First-principles data

The (211) surface of Y3AlN (space group Pm-3m) was studied in r2SCAN, where its surface energy per unit area equals 1.49 J/m^2.
FeO (ferrous oxide) (space group C2/c) was studied in r2SCAN+U, with HSE06's ε∞, where its highest zone-centre phonon wavenumber with the longitudinal-optical (LO) correction equals 601 cm⁻¹ and its maximum refractive index n over all polarization directions equals 2.25.
NaNb₃O₈ (sodium triniobate) (space group P2₁/c) was studied in HSE06, where its E_f equals -2.69 eV atom⁻¹.
Lu₇Pd₂Te₂ (space group Imm2) was studied in r2SCAN+rVV10, where its E_f equals -0.89 eV atom⁻¹.
Within r2SCANh, Zn₂SiS₄ (space group I4̄) is found to have a static dielectric constant of 8.1.
Ca₃LaSi₈ (space group P4̄m2) was studied in r2SCAN, where its blueshift of the highest-frequency Raman-active mode under 1% linear compression equals 20.3 cm⁻¹.
Within r2SCAN, LiMnCl₃ (space group C2/m) is found to have an average volume per atom of 21.0 Å³/atom.
Within HSE06, ordered Sn₀.₅Si₀.₅O₂ (space group I4̄) is found to have a lattice thermal conductivity along the a axis at room temperature from the Boltzmann transport equation with HSE06 of 2.92 W m⁻¹ K⁻¹, a HSE06-BTE κl ∥ b at room temperature of 2.92 W m⁻¹ K⁻¹, a c-axis κl at room temperature obtained by solving the BTE at the HSE06 level of 2.04 W m⁻¹ K⁻¹, a phonon mean free path at which the normalized cumulative κL reaches 0.5 (BTE with HSE06, T = 300 K) of 7.7 nm, an isotropic average of κl at room temperature in the absence of isotopic disorder (HSE06 Boltzmann transport calculation) of 2.64 W m⁻¹ K⁻¹ and a proportion of heat-carrying phonon scattering due to 4-phonon interactions at room temperature (Peierls-Boltzmann equation, HSE06 hybrid functional) of 65.5 %.
Within r2SCAN, a Ti₄GaC₂(1 3 0) slab (space group Cmcm) is found to have a vacuum work function of 4.06 eV.
CdInSbSe (space group R3m) was studied in r2SCAN+rVV10, where its magnetic moment equals 0.00 μ_B/atom.
Within DD-RSH-CAM, K2NiF4-type C2S (space group I4/mmm) is found to have a calculated bandgap of 7.93 eV.
Within r2SCAN+rVV10, CaTe (space group F-43m) is found to have a shear modulus G of 4 GPa and an elastic modulus of 10 GPa.
Within r2SCANh, Li₂Nb₄O₁₁ (space group C2/c) is found to have an E_f of -2.81 eV atom⁻¹.
Ti2Pt3 (space group Cmcm) was studied in r2SCAN, where its average volume per atom equals 15.6 Å³/atom.
Cs₃Sn₂I₇ (space group I4/mmm) was studied in PBE0, where its E_f equals -1.15 eV atom⁻¹.
Within isotropic Eliashberg theory in r2SCAN, TbPd₂Cu₃ (space group P6/mmm) is found to have a Tc (isotropic Migdal–Eliashberg) of 0.0 K.